Computed values

Crystal, Symmetry, System, Functional, Remark, Vertical distance of hydrogen above the highest host atom (smaller of 2 different values) [Å], Δz of H above the topmost host-lattice atom (upper of 2 unique values) [Å]
Al, "Fm-3m, #225", "(111) cleavage with H occupying interstitial sites on the fracture plane, hydrogen sheet of 29.04 atoms per nm², i.e. 2 per primitive 1×1 cell, uncharged cell, split between atomic planes separated by 2.30 Å, surface then relaxed with the hydrogen on it", r²SCAN, the height means little, 3.29, 3.89